tetragonal RbCu$_4$S$_3$ (rubidium copper sulfide) (P4/mmm), Se at the S position (Se$_{\mathrm{S}}$) (8-fold site), 1/12 substitution / MACE-MPA-0 (machine-learned potential) / substitutional energy: 0.05 eV
Mo, W on a lattice site (W$_{\mathrm{Mo}}$), 1/32 substitution / rev-vdW-DF2 (remark: doubtful: it includes the strain energy of another functional's geometry) / substitutional energy: 0.01 eV
rhombohedral HgSiN$_2$ (R3m), Ga at the Si position (Ga$_{\mathrm{Si}}$), 1/7 substitution / PBE+D3 (remark: doubtful: it includes the strain energy of another functional's geometry) / substitutional energy: 0.41 eV
trigonal Ni-Al compound NiAl$_2$ (P$\bar{3}$m1), Ge at the Al position (Ge$_{\mathrm{Al}}$), 1/18 substitution / PET-OMAD-S (machine-learned potential) / substitutional energy: 0.32 eV
α-cristobalite SiO$_2$, Ga at the Si position (Ga$_{\mathrm{Si}}$), 1/8 substitution / MACE-MPA-0 (machine-learned potential) / substitutional energy: 4.67 eV
monoclinic Pt$_3$PdGe$_2$Si$_2$ (Pm), Al at the Si position (Al$_{\mathrm{Si}}$) (8-fold site), 1/8 substitution / r²SCAN / substitutional energy: -0.90 eV
cubic Laves phase ZrZn$_2$, Ag at the Zn position (Ag$_{\mathrm{Zn}}$), 1/16 substitution / PBEsol / substitutional energy: 0.51 eV
YPtBi (F-43m), Ag substituting for Bi, 1 in 8 / MACE-MPA-0 (machine-learned potential) / substitutional energy: 1.58 eV
hexagonal SrCuP (strontium copper phosphide) (P6$_3$/mmc), S at the P position (S$_{\mathrm{P}}$), 1/8 substitution / revPBE (remark: doubtful: it includes the strain energy of another functional's geometry) / substitutional energy: -0.24 eV
monoclinic InGaAlAs$_3$ (indium gallium aluminum arsenide) (Pm), Pb at the Al position (Pb$_{\mathrm{Al}}$) (site 1 of 2), 1/4 substitution / TPSS (remark: doubtful: it includes the strain energy of another functional's geometry) / substitutional energy: 1.79 eV
trigonal ordered Si$_{0.5}$Ge$_{0.5}$ (P$\bar{3}$m1), Pb at the Ge position (Pb$_{\mathrm{Ge}}$) (next to 4 Si), 1/16 substitution / PBEsol / substitutional energy: 1.22 eV
monoclinic Mg$_3$Cd$_5$Se$_2$Te$_6$ (Cm), As at the Te position (As$_{\mathrm{Te}}$) (site 6 of 6), 1/18 substitution / LDA / substitutional energy: 1.42 eV